Simulation summary

Compound & Case & Theory & Remark & Result \\
\hline
amorphous In-Ga-Zn oxide (In:Ga:Zn = 1:2:1) & O atom (bonded to 2 In and 2 Zn; 3.32 Å from the defect) at an O vacancy (charge 0; the missing O was bonded to 1 In and 2 Ga; nearest metals Ga at 1.5 Å, Ga at 1.8 Å, In at 2.9 Å, In at 2.9 Å and Zn at 3.2 Å) & HSE06 on r²SCAN geometries & such values missed their lab check; a learned potential made the glass & ¹⁷O quadrupole coupling C_Q (eQV_zz/h) -2.37 MHz \\
zero-bias MIM junction of FE ZrO$_2$(001) (Pca2_1) with Mo(110) on both sides & 8 cation planes thick, bcc Mo strained to fit the film, abrupt single-domain model, polarization counted from cubic fluorite, with 1/2 F added for each outermost cation at its top interface & LDA on r²SCAN+rVV10 geometries & not checked against measurements; such voltages were far off in lab checks, mostly with the wrong sign & built-in voltage V$_{bi}$ (top minus bottom electron barrier, D = 0) 0.09 V \\
the reaction Rh(acac)(cod)* → Rh(cod)* + acac* on Rh(111) precovered with 4.5 C2H5 per nm² & 1.57 nm² cell, acac: acetylacetonate, cod: 1,5-cyclooctadiene & optB88-vdW//rev-vdW-DF2 & the same calculation in rev-vdW-DF2 missed its lab check on clean surfaces' barriers; the barrier may be too high, as the path starts above the reactants' lowest state; it binds differently on the clean surface; the clean surface's value is doubtful & coverage-induced shift of the transition-state energy from its clean-surface value, both relative to the gas phase 3.01 eV \\
otherwise hydrogen-terminated Ge(001) 2x1 surface & reaction SnCl3* + H* → SnCl2* + HCl(g) (elimination from an adsorbed fragment; the group's Cl leaves with the other site's H) at the two atoms of one dimer (Ge-SnCl3 and Ge-H), 2.56 nm² slab cell & rev-vdW-DF2//r²SCAN+rVV10 & not checked against measurements; no saddle was found; the path's product lies well above the lowest; the surface rearranged as it relaxed & activation energy E$_a$ 1.66 eV \\